TlAc(SeO4)2 [C2/m] by r2SCAN shifted to the HSE06 gap => direct optical absorption onset E_onset at 1 μm⁻¹ 5.46 eV, computed optical absorption onset relative to Eg 0.13 eV, direct optical absorption onset E_onset at 10 μm⁻¹ 5.93 eV, direct-transition absorption coefficient α(589 nm) 0.00 per μm, maximum theoretical PV efficiency for a 0.5-micrometer-thick absorber (direct absorption only) 0.0 %